Simulation summary

According to PBE, GaB2N2P in I-4m2 (remark: doubtful: it includes the strain energy of another functional's geometry) has a ΔE_f of -0.4 eV/atom.
At the PBE level, Hf2TaC3 in P-3m1 shows a ΔE_f of -0.9 eV/atom.